Calculations on TiO2 in the rutile structure with Al on 4 of the Ti sites and vacancies on 2 of the O sites in 12 formula units (one quasi-random cell, stress-free, space group Pm) with GGA-PBEsol (remark: not checked against measurements) yield a frequency of the lowest optical mode at Γ in the 34-atom cell without LO-TO splitting of 53 cm-1 and a maximum optical phonon frequency at Γ (34-atom cell, LO–TO splitting neglected) of 829 cm-1.
Calculations on dissociative electron capture by gaseous SeBr3 to give SeBr2 + Br⁻ with B2GP-PLYP-D3(BJ)//ωB97X-D3(BJ) (remark: not checked against measurements) yield a reaction threshold energy from thermochemistry at 0 K of -2.52 eV.
With r²SCAN+rVV10, we obtain for the reaction O-H* + O-AlMe(OiPr)* → (O)2Al(OiPr)* + CH4 (later ligand exchange; following O-H* + AlMe2(OiPr) → O-AlMe(OiPr)* + CH4; the grafted Al is bonded to one O and one OH of the surface) on hydroxylated α-Al2O3(0001) surface (15.3 bridging OH nm⁻²) (periodic surface cell, 1.37 nm²) a R(H-C) in the transition-state geometry, new bond of 1.40 Å, a R(O-H) in the transition-state geometry, bond broken of 1.23 Å, a R(Al-C) in the transition-state geometry, bond broken of 2.18 Å and a lower bound on the imaginary vibrational wavenumber of the transition state of 1144 cm-1.
Calculations on the reaction Hf(NMe2)4 → C8H23HfN4* + H* (by C-H scission, on the surface's metal atoms; Hf(NMe2)4 = tetrakis(dimethylamido)hafnium) on (2×1)-O/W(110) with 1/2 ML of O at 3-fold sites (simulation cell cross-section 1.13 nm²) with r²SCAN+rVV10 yield a C–H separation at the saddle point for the bond that breaks of 1.38 Å and a lower bound on the magnitude of the imaginary vibrational frequency at the transition state of 363 cm-1.
With DD-PBE0 on HSE06 geometries, we obtain for C on N's site in h-BN (P63/mmc) (at the measured lattice, charge 0, spin 1/2, about D3h symmetry, nucleus: B with 3 N at 1.44 to 1.46 Å, 2.9 Å from the atom with the most spin, mean of 3 alike) an isotropic hyperfine parameter a for ¹¹B of -1.28 MHz, an A_dip(¹¹B) (A∥ = A_iso + 2A_dip) of -0.52 MHz, an e²qQ/h for ¹¹B of 3.78 MHz and a Voronoi spin population of the atom of 0.009 electrons.
With RPBE//rev-vdW-DF2, we obtain for *Al(CH3CH(CH2)CH3)3I → *Al(CH3CH(CH2)CH3)2I + *CH3CH(CH2)CH3 on Al3Ta(110) (Al-terminated) (remark: only an estimate, as no saddle converged) a barrier height from the adsorbed reactant to the transition state of 0.71 eV.
With rev-vdW-DF2, we obtain for an ordered monolayer of the carboxylic acid C12H24O3 (R-COOH → RCOO* + ½ H2, R = 11-hydroxyundecyl) on adsorbate-free Ru(0001) surface (areal density 4.54 nm⁻², 2-molecule supercell) (remark: this kind of calculation missed its lab check; such tilts were far too large) a mean chain tilt from the substrate normal of 40.5 °.
With PBE0-D3(BJ)//ωB97X-D3(BJ), we obtain for the gas-phase dissociative electron attachment e⁻ + MoCl5(NHMe2) → MoCl4(NHMe2) + Cl⁻ (remark: not checked against measurements) a reaction threshold energy from thermochemistry at 0 K of -1.73 eV.
Calculations on a Zn atom (bonded to 4 O; 2.40 Å from the defect) at interstitial H (charge -1; as a hydroxyl; nearest metals Zn at 2.4 Å, Zn at 2.5 Å, Zn at 2.6 Å, In at 3.3 Å and Ga at 3.4 Å) in low-density amorphous InGaZnO4 (5.53 g/cm³) with r²SCAN (remark: not checked against measurements; a learned potential made the glass; it may ionize in a larger cell; metals trap two of the electrons, and in HSE06 such forms are almost never as stable as charge +1; includes a lasting rearrangement of the glass; without the cell's charged background, about 0.2 eV higher per unit of positive charge; with the core hole its sign may differ) yield a Zn 1s BE shift (initial state only) vs. mean Zn BE of the defect-free film of 0.43 eV and an initial-state chemical shift of the Zn 1s XPS binding energy from the same atom's defect-free value of 0.03 eV.
With r²SCAN+rVV10, we obtain for the reaction HfCp2Me2 → Hf(C5H5)2Me* + Me* (HfCp2Me2 = bis(cyclopentadienyl)dimethylhafnium) on hydroxylated monoclinic ZrO2(-111), with 4.5 bridging OH per nm² (1.33 nm² cell) (remark: this method missed its lab check on barriers; a lower path may exist; includes a rearrangement of the surface) a ΔE‡ (from the adsorbed state) of 0.58 eV.
Calculations on cleavage along a (111) plane doped with Al at Si sites in Si (elemental silicon) (Fd-3m) (Γ_Al = 1.95 nm⁻² (1 per 4 primitive 2D cells), cell charge q = 0, cleaved between atomic planes spaced by 2.36 Å) with r²SCAN yield a normal traction T_n at rigid opening δ = 0.25 Å of 16.1 GPa, a normal traction T_n at rigid opening δ = 0.45 Å of 20.3 GPa, a normal traction T_n at rigid opening δ = 0.6 Å of 21.0 GPa, a normal traction T_n at rigid opening δ = 0.65 Å of 21.0 GPa, a normal traction T_n at rigid opening δ = 0.9 Å of 19.4 GPa and a normal traction T_n at rigid opening δ = 1.4 Å of 13.9 GPa.
With RPBE//rev-vdW-DF2, we obtain for the dissociation of adsorbed CH3N into adsorbed CH2N and H on Mo(321) a barrier height from the adsorbed reactant to the transition state of 0.62 eV.
Calculations on gaseous MnOF⁺ (quartet, cation of: fluorooxomanganese) with ωB97X-D3(BJ) yield an internuclear separation R(Mn–O) of 1.640 Å, an internuclear separation R(Mn–F) of 1.685 Å and an angle between the Mn–F and Mn–O bonds of 115 °.
Calculations on N_O in amorphous In-Ga-Zn-O (In:Ga:Zn = 3:1:1) (Fermi level at the conduction band edge, reference states ½N2 and ½O2, oxygen site with original nearest neighbors Ga (1.87 Å) and In (2.18, 2.25, 2.30 Å)) with r²SCAN (remark: a learned potential made the glass; not checked against measurements, and a related check on crystals missed; a single hole may be bound too weakly; one site in one model) yield a charged-state formation energy (q = 0) of 4.93 eV.
With r²SCAN+rVV10, we obtain for the reaction AlI* + F* + HI(g) → AlI2* + HF(g) at the added Al atom (originally bonded to 5 F) on α-AlF3(01-12) with one extra AlF3 formula unit (1.92 nm^2 surface supercell) (remark: not checked against measurements; a state may be metastable) a reaction energy of the ligand's uptake of 0.63 eV.
Calculations on the third transition state in the aqueous cleavage of the Ge-Ge bond of Ge(GeH3)(OH)2-GeH3 (a cluster model of germanium) by OH⁻ with N(CH3)4⁺ (3 further explicit waters, etchant at 1 mol/L, its parts already together, associative path; at this point: H transfer) with B3LYP-D4/C-PCM yield a germanium–germanium separation along the bond to the leaving group of 4.199 Å and an imaginary frequency (absolute value) of 1396 cm-1.
Calculations on HF2⁻-mediated Si–N bond breaking in the Si(OH)2F-NHSiH3 cluster model of silicon nitride in water (microsolvated by 3 extra waters, 1 mol/L etchant, associative route) with PBE0-D3(BJ)/SMD//B3LYP-D4 (remark: this method missed its lab check; the change with temperature is unreliable; ωB97M-V's Si-N barriers are far below those from measured etch rates) yield a log10 of the per-bond transition state theory rate in s⁻¹ at 80 °C in 1 M etchant of 5.7.
With PBEsol on r²SCAN+rVV10 geometries, we obtain for rock-salt MgO with 3 Be for Mg in 16 formula units (one quasi-random cell, stress-free, space group P1, pseudocubic axes a ≤ b ≤ c) (remark: this method missed its lab check) an aa component of the electronic dielectric tensor of 3.19, a clamped-ion permittivity along the b axis of 3.21 and a cc component of the high-frequency dielectric tensor ε_∞ of 3.16.
With HSE06+rVV10 on r²SCAN+rVV10 geometries, we obtain for one Zn atom on suspended graphene containing a single C vacancy (remark: the same calculation in r2SCAN+rVV10 missed its lab check) a −ΔE_ads at the most stable site, relative to the free atom of 1.45 eV, a transition-state energy for penetration relative to the free atom of 0.23 eV, an energy change from an adatom on the pristine sheet to the most stable site of -1.30 eV and an energy at the top of the pass-through path measured from the adatom state on the pristine monolayer of 0.38 eV.
Calculations on an O atom (bonded to 3 In at 2.04 to 2.11 Å) in non-crystalline In–Ga–Zn oxide with [In]:[Ga]:[Zn] = 4:1:1 (sample 4, generated by quenching, no defect introduced) with r²SCAN with semicore states (remark: such values missed their lab check; a learned potential made the glass) yield a ¹⁷O QCC (C_Q) of 6.06 MHz.
Calculations on the reaction WF6 → WF5* + F* at a full inhibitor layer of bis(dimethylamino)dimethylsilane (bound by SiMe2(NMe2)2 + H* → SiC4H12N* + C2H7N; 2.1 per nm²) on a-SiO2 with a surface OH coverage of 4.1 per nm² (1.45 nm² periodic slab, gas held at 10 Pa) with transition-state theory on rev-vdW-DF2//r²SCAN+rVV10 (remark: not checked against measurements; a product has no bond to the surface, and might desorb; a surface atom is drawn up, over an unknown barrier; an unconfirmed saddle; one patch of a glass that a learned potential made; the product can fall back, so it assumes a further step that takes 1 s; the slab has a lower form; with estimated vibrations) yield a log10(net TOF / s⁻¹) at 250 °C, without competing reactions of -14.4, a log10(net TOF / s⁻¹) at 400 °C, without competing reactions of -11.4 and a log10(net TOF / s⁻¹) at 550 °C, without competing reactions of -10.7.
With ωB97M-V without VV10//ωB97X-D3(BJ), we obtain for gaseous CoOBr (name: bromooxocobalt) a permanent dipole moment of 0.02 D.
Calculations on interstitial Al in WO3 (P21/c) with r²SCAN with HSE06 band edges + a hydrogenic model with r²SCAN's band mass (remark: a lower state may be missing; the host's gap is unsure) yield a (2+/3+) thermodynamic transition level above the valence band edge of 3.00 eV, a (2+/3+) thermodynamic transition level below the conduction band edge of 0.11 eV, a (+/2+) thermodynamic transition level above the valence band edge of 3.05 eV, a (+/2+) thermodynamic transition level below the conduction band edge of 0.05 eV, a (0/+) thermodynamic transition level above the valence band edge of 3.09 eV and a donor ionization energy (0/+) of 0.01 eV.
Calculations on interstitial silicon (Si_i) in rhombohedral lithium metaniobate (R3c) with r²SCAN with HSE06 band edges (remark: a lower state may be missing; the guest may have taken a host atom's site; the host's gap is unsure) yield a (2+/4+) thermodynamic transition level above the valence band edge of 4.17 eV and a (2+/4+) thermodynamic transition level below the conduction band edge of 0.86 eV.
Calculations on the gas-phase dissociative ionization e⁻ + InHCl2 → InCl2⁺ + H + 2 e⁻ with B2GP-PLYP-D3(BJ)//ωB97X-D3(BJ) (remark: not checked against measurements) yield a reaction threshold energy from thermochemistry at 0 K of 10.87 eV.
With r²SCAN, we obtain for interstitial H in amorphous In-Ga-Zn-O with an In:Ga:Zn atomic ratio of 2:3:1 (-1 charge, hydroxyl H on an O linked to Ga at 2.08 Å and In at 2.16, 2.28 Å, next O at 2.32 Å from H) (remark: a learned potential made the glass; this method's wavenumbers just missed their lab check) a harmonic O–H stretch wavenumber of 3619 cm-1, a bond length d(O-H) of 0.972 Å and a Bader charge of H of 0.59 e.
Calculations on the reaction B-N + NH3 → B-NH2 + H-N of one molecule with one B-N bond in amorphous SiBCN with 8% H (modelled as Si28B24N54C8H10) (at one 1.44 Å bond picked as typical, with the attacked B bonded to 2 N and 1 C, and the leaving N to 2 B and 1 Si at angles of 98° and 129° to the bond, before the molecule comes) with r²SCAN+rVV10 (remark: the glass is a bond-switching model) yield a Bader atomic charge Q of the attacked boron centre of 2.14 e and a Bader charge of the leaving nitrogen of -2.27 e.
With r²SCAN+rVV10 with HSE06 band edges, we obtain for interstitial nickel (Ni_i) in α-germanium(II) selenide (Pnma) (Δμ_i = 0 for all elements, relative to the elemental phases) (remark: a lower state may be missing; not checked against measurements) a defect formation energy with E_F halfway between the VBM and CBM of 0.73 eV and an equilibrium charge state for a mid-gap Fermi level of 0.00 e.
Calculations on tantalum replacing silicon (TaSi) in beta-trisilicon tetranitride with HSE (remark: this charge state isn't settled) yield a d_min(Ta–N), q = -2 of 1.99 Å, a Δr(Ta) from the lattice site, q = -2 of 0.41 Å, a d_min(Ta–N), q = -4 of 1.82 Å and a Δr(Ta) from the lattice site, q = -4 of 0.75 Å.
With HSE, we obtain for interstitial P in HfZrO4 (P21) (an ordered alloy) (remark: a lower state may be missing; the guest may have taken a host atom's site; the host's gap may be too narrow; this method missed its lab check) a (3−/−) thermodynamic transition level above the valence band edge of 4.02 eV and a (3−/−) thermodynamic transition level below the conduction band edge of 1.72 eV.
Calculations on the reaction SiPh(OMe)3 → C9H13O3Si* + H* (by C-H scission, with the H going to the surface's N; SiPh(OMe)3 = trimethoxy(phenyl)silane) on pristine (100) surface of TiN (simulation cell cross-section 1.16 nm²) with rev-vdW-DF2//r²SCAN+rVV10 (remark: r2SCAN+rVV10 missed its lab check on barriers; crowded by its periodic images) yield a ΔE‡ (from the adsorbed state) of 1.35 eV.
Calculations on an isolated system of one neutral aluminum atom and one neutral barium atom (lowest-lying state found, taken as positive with the positive pole at Ba) with scalar-relativistic r²SCAN yield a net electric dipole at a pair distance of 1.2 Å of 4.79 D, a net electric dipole at a pair distance of 1.3 Å of 4.63 D, a net electric dipole at a pair distance of 1.4 Å of 4.99 D, a net electric dipole at a pair distance of 1.5 Å of 5.41 D, a net electric dipole at a pair distance of 1.6 Å of 5.81 D and a net electric dipole at a pair distance of 1.8 Å of 6.39 D.